| compound | symmetry | experimental value | method | remark | result |
|---|---|---|---|---|---|
| orthorhombic Ti2N2S | No. 36 | - | GGA-PBE | doubtful | hole mass (harmonic mean over directions) 1.566 m_e |
| 6H-CdI2 | No. 164 | CdI2 (phase not stated): formation enthalpy = -48 kcal/mol (298 K) | PBEsol+D3(BJ) | doubtful: it includes the strain energy of another functional's geometry | formation energy -0.93 eV/atom |